First-principles data

Q: What does PET-OMat-S (machine-learned potential) give for WMoSe4 (space group P-3m1) (remark: doubtful: it includes the strain energy of another functional's geometry)?
A: The enthalpy of formation is -0.6 eV/atom.

Task: estimate the PBE result for Ti2NbVSi4 (space group Pmmm, orthorhombic).
Answer: enthalpy of formation -0.4 eV/atom

Task: estimate the PBEsol result for Cd3S2Se (space group I-4m2).
Answer: enthalpy of formation -0.6 eV/atom

Q: What does PET-OMAD-S (machine-learned potential) give for Cu6AlGe (space group Pmm2, orthorhombic)?
A: The enthalpy of formation is -0.1 eV/atom.

Q: What does PBEsol give for ordered Ta0.5Nb0.5MnRu2 (space group R-3m, rhombohedral) (remark: doubtful: it includes the strain energy of another functional's geometry)?
A: The enthalpy of formation is -0.2 eV/atom.

Q: What does PBE+D3(BJ) give for ZrMoS4 (space group P-6m2, hexagonal)?
A: The enthalpy of formation is -1.1 eV/atom.

Q: What does LAK give for ordered CdS0.5Se0.5 (space group R-3m, rhombohedral) (remark: doubtful: it includes the strain energy of another functional's geometry)?
A: The enthalpy of formation is -0.7 eV/atom.

Task: estimate the PBE result for LuGa2AlO6 (space group R3, rhombohedral).
Answer: enthalpy of formation -2.5 eV/atom

Q: What does PBE give for Zr3Ti3In2C2 (space group P-4m2)?
A: The enthalpy of formation is -0.5 eV/atom.

Q: What does MACE-MPA-0 (machine-learned potential) give for NbMoCN (space group P3m1)?
A: The enthalpy of formation is -0.4 eV/atom.

Task: estimate the r2SCAN+rVV10 result for YSc3In3N7 (space group I4mm, tetragonal) (remark: doubtful: it includes the strain energy of another functional's geometry).
Answer: enthalpy of formation -1.3 eV/atom

Task: estimate the PBEsol result for CuNi3Al4 (space group P4/mmm, tetragonal).
Answer: enthalpy of formation -0.6 eV/atom

Q: What does r2SCAN give for Ru5Si3 (space group P63/mcm, hexagonal) (remark: doubtful: it includes the strain energy of another functional's geometry)?
A: The enthalpy of formation is -0.4 eV/atom.

Q: What does MACE-MPA-0 (machine-learned potential) give for TiNbSi4 (space group F222, orthorhombic)?
A: The enthalpy of formation is -0.6 eV/atom.

Task: estimate the vdW-DF result for LaNiInGa (space group Cmmm).
Answer: enthalpy of formation -0.4 eV/atom

Q: What does PBE+U give for brownmillerite Ca2MnAlO5?
A: The enthalpy of formation is -3.0 eV/atom.